{"compound": "4H-SiC", "system": "Cr_C, Wyckoff 2a site, 4-fold coordinated by Si, mean neighbour distance 1.89 Å", "method": "DD-RSH-CAM", "nearest-neighbour Cr–C distance, charge state +3 [Å]": 2.16, "displacement of Cr from the lattice site in charge state +3 [Å]": 1.23, "nearest-neighbour Cr–C distance, charge state +2 [Å]": 2.14, "displacement of Cr from the lattice site in charge state +2 [Å]": 1.32, "nearest-neighbour Cr–C distance, charge state +1 [Å]": 2.13, "displacement of Cr from the lattice site in charge state +1 [Å]": 1.32}